When CuAu-ordered Ga₀.₅Al₀.₅As is calculated with SCAN (remark: doubtful: it includes the strain energy of another functional's geometry), the E − E(C222 ordering) is -0.078 meV per atom.
When the hafnium tin oxide Hf₃SnO₈ [I2₁2₁2₁] is calculated with PBEsol, the E − E(C222 ordering) is -1.181 meV per atom.
We ran PBEsol on ordered CdSe₀.₅Te₀.₅ [C222] (ordered P4̄m2 structure) and found that its E − E(C222 ordering) is 5.181 meV per atom.
We ran revPBE on SnSi₂Ge₃ [C222₁] and found that its E − E(C222 ordering) is -11.35 meV per atom.